With PBEsol on r²SCAN geometries, we obtain for the antiphase boundary on (110) in NiGa (space group Pm-3m) (with a shift of 1/2[1-11], after sliding sideways from the ideal structure) (remark: the same calculation in r2SCAN missed its lab check) a fault energy per unit area of 184 mJ/m².

Calculations on the ISF lying in the (111) plane of Rh (space group Fm-3m, No. 225) with RPBE on r²SCAN geometries yield a fault energy per unit area of 194 mJ/m².

With r2SCAN meta-GGA, we obtain for the ISF lying in the (111) plane of Ru (space group Fm-3m, No. 225) (under 3% compressive strain along the plane's normal, counting the work against that constant stress) (remark: not checked against measurements) a fault energy per unit area of -829 mJ/m².

Calculations on the ISF lying in the (111) plane of Al (space group Fm-3m, No. 225) with r2SCAN meta-GGA yield a fault energy per unit area of 159 mJ/m² and an unrelaxed fault energy of 161 mJ/m².

Calculations on the inclusion of four cubically stacked layers on (0001) in Ti (space group P63/mmc) (both faces together) with RPBE on r²SCAN geometries (remark: not checked against measurements) yield a fault energy per unit area of 548 mJ/m².

With HSE06 on r²SCAN geometries, we obtain for the (111) extrinsic stacking fault in AlAs (space group F-43m, No. 216) (remark: not checked against measurements) a fault energy per unit area of 21.1 mJ/m².

With r2SCAN meta-GGA, we obtain for the (111) CTB in InSb (space group F-43m, No. 216) (a rotation twin, under 2% tensile biaxial strain in the plane) (remark: not checked against measurements) a fault energy per unit area of 20.7 mJ/m².

With r2SCAN meta-GGA, we obtain for the (111) CTB in Al3Sc (space group Pm-3m, No. 221) (remark: not checked against measurements) a fault energy per unit area of 72.7 mJ/m².

With HSE06 on r²SCAN geometries, we obtain for the three-layer twin on (111) in InAs (space group F-43m, No. 216) (both faces together) (remark: not checked against measurements; the cell has little or no gap) a fault energy per unit area of 26.1 mJ/m².

Calculations on the superlattice intrinsic stacking fault (SISF) on (111) in TiAl (space group P4/mmm, No. 123) (with a shift of 1/6[11-2]) with r2SCAN meta-GGA (remark: this method missed its lab check; a lower, probably false magnetic state was set aside) yield a fault energy per unit area of 197 mJ/m².

Calculations on the ISF lying in the (111) plane of Au (space group Fm-3m, No. 225) with r2SCAN meta-GGA yield a fault energy per unit area of 30.8 mJ/m² and an unrelaxed fault energy of 35.5 mJ/m².

With r2SCAN meta-GGA, we obtain for the coherent twin boundary on (111) in Ge (space group Fd-3m) (under 2% compressive biaxial strain in the plane) (remark: not checked against measurements) a fault energy per unit area of 25.3 mJ/m².

Calculations on the coherent twin boundary on (112) in W (space group Im-3m) (under 3% tensile strain along the plane's normal, counting the work against that constant stress) with PBEsol on r²SCAN geometries (remark: not checked against measurements) yield a fault energy per unit area of 599 mJ/m².

Calculations on the ISF on (111) in a chemically disordered fcc Cu0.5Pd0.5 alloy (without segregation) with r2SCAN meta-GGA (remark: this method missed its lab check) yield a γSF of 75.5 mJ/m².

With r2SCAN meta-GGA, we obtain for the intrinsic stacking fault on (111) in a random fcc Al0.917Si0.083 alloy (without segregation) (remark: this method missed its lab check) a γSF of 128 mJ/m².

Calculations on the ISF on (111) in a chemically disordered fcc Cu0.75Zn0.25 alloy (without segregation) with PBEsol on r²SCAN geometries (remark: the same calculation in r2SCAN missed its lab check) yield a γSF of -9.6 mJ/m².

Calculations on the intrinsic stacking fault on (111) in ZnSe (space group F-43m) (with 10×10²⁰ free holes per cm³) with r2SCAN meta-GGA (remark: not checked against measurements) yield a fault energy per unit area of 19.6 mJ/m².

Calculations on the antiphase domain boundary on (110) in GaN (space group F-43m, No. 216) (after sliding sideways from the ideal structure) with LDA on r²SCAN geometries (remark: not checked against measurements) yield a fault energy per unit area of 3440 mJ/m².

Calculations on the embedded four-layer slab with hexagonal stacking on (111) in AlP (space group F-43m, No. 216) (both faces together) with LDA on r²SCAN geometries (remark: not checked against measurements) yield a fault energy per unit area of 31.6 mJ/m².

With PBEsol on r²SCAN geometries, we obtain for the deformation-type intrinsic stacking fault (I2) on (0001) in a random hcp Ti0.917Al0.083 alloy (without segregation) (remark: the same calculation in r2SCAN missed its lab check) a γSF of 195 mJ/m².

With r2SCAN meta-GGA, we obtain for the ISF lying in the (111) plane of GaSb (space group F-43m, No. 216) (under 2% compressive biaxial strain in the plane) (remark: not checked against measurements) a fault energy per unit area of 37.2 mJ/m².

With PBEsol on r²SCAN geometries, we obtain for the intrinsic stacking fault on (111) in a random diamond-cubic Ge0.75Sn0.25 alloy (without segregation) (remark: the same calculation in r2SCAN missed its lab check) a γSF of 61.4 mJ/m².

With RPBE on r²SCAN geometries, we obtain for the (112) CTB in Ta (space group Im-3m, No. 229) (after sliding sideways from the ideal structure, under 2% compressive biaxial strain in the plane) (remark: not checked against measurements) a fault energy per unit area of 237 mJ/m².

With PBEsol on r²SCAN geometries, we obtain for the (111) CTB in Si (space group Fd-3m, No. 227) (with 10×10²⁰ free electrons per cm³) (remark: not checked against measurements) a fault energy per unit area of 19.8 mJ/m².

Calculations on the antiphase boundary on (112) in BN (space group F-43m) (mean of two inequivalent boundaries) with HSE06 on r²SCAN geometries (remark: not checked against measurements; the two boundaries charge each other, so it depends on their spacing) yield a fault energy per unit area of 7962 mJ/m².

Calculations on the (0001) extrinsic stacking fault in CdSe (space group P6_3mc, No. 186) with HSE06 on r²SCAN geometries (remark: not checked against measurements) yield a fault energy per unit area of 1.5 mJ/m².

Calculations on the I1 stacking fault on (0001) in ZnO (space group P63mc) (under 2% compressive biaxial strain in the plane) with HSE06 on r²SCAN geometries (remark: not checked against measurements) yield a fault energy per unit area of 28.9 mJ/m².

With r2SCAN meta-GGA, we obtain for the (0001)-plane stacking fault in NbSi2 (space group P6_222, No. 180) (with a shift of 1/6[2-1-10]) (remark: this method missed its lab check) a fault energy per unit area of 424 mJ/m².

With PBEsol on r²SCAN geometries, we obtain for the intrinsic I1 fault on the (0001) plane in Hf (space group P6_3/mmc, No. 194) (under 3% tensile strain along the plane's normal, counting the work against that constant stress) (remark: not checked against measurements) a fault energy per unit area of 164 mJ/m².

With PBEsol on r²SCAN geometries, we obtain for the antiphase domain boundary on (110) in BAs (space group F-43m, No. 216) (after sliding sideways from the ideal structure) (remark: not checked against measurements) a fault energy per unit area of 284 mJ/m².

With HSE06 on r²SCAN geometries, we obtain for the intrinsic stacking fault on (111) in a random zinc-blende Cd0.5Hg0.5Te alloy (without segregation) (remark: the same calculation in r2SCAN missed its lab check) a γSF of 15.6 mJ/m².

With PBEsol on r²SCAN geometries, we obtain for the (111) CTB in Pd (space group Fm-3m, No. 225) (under 2% tensile biaxial strain in the plane) (remark: not checked against measurements) a fault energy per unit area of 89.8 mJ/m².